First-principles data

At the r2SCAN+rVV10 level, bare InP(110) following hydrogen adsorption, 16.3 × 10¹⁴ cm⁻² H added (surface unit cell of 1.47 nm²) (remark: a rebuilt layer, which a real surface needn't reach; this method missed its lab check on level shifts) shows a highest occupied level of the slab's upper half (relative to vacuum) of -4.39 eV and a lowest unoccupied level of the slab's upper half (relative to vacuum) of -2.28 eV.

At the HSE06//r2SCAN+rVV10 level, OH-terminated amorphous SiO₂ (restructured, HF uptake of 0.7 molecules nm⁻²) (surface unit cell of 1.45 nm²) (remark: a rebuilt layer, which a real surface needn't reach; one patch of a glass that a learned potential made) shows a highest occupied level of the slab's upper half (relative to vacuum) of -9.35 eV and a lowest unoccupied level of the slab's upper half (relative to vacuum) of -1.77 eV.

At the HSE06//r2SCAN+rVV10 level, Si₀.₅Ge₀.₅(100)-(2×1) with one H per dimer atom, after substituting F for 1.6 H per nm² (surface unit cell of 1.23 nm²) (remark: one random arrangement of the alloy; r2SCAN+rVV10 missed its lab check on level shifts) shows a highest occupied level of the slab's upper half (relative to vacuum) of -5.60 eV and a lowest unoccupied level of the slab's upper half (relative to vacuum) of -3.81 eV.

At the r2SCAN+rVV10 level, GaN(0001), with OH on three in four of the top Ga atoms and H2O on the rest, after replacing 1.0 OH per nm² by Cl (1.05 nm² cell) (remark: the polar slab has an unscreened field; the starting surface has a lower form) shows a highest occupied level of the slab's upper half (relative to vacuum) of -6.67 eV and a lowest unoccupied level of the slab's upper half (relative to vacuum) of -3.18 eV.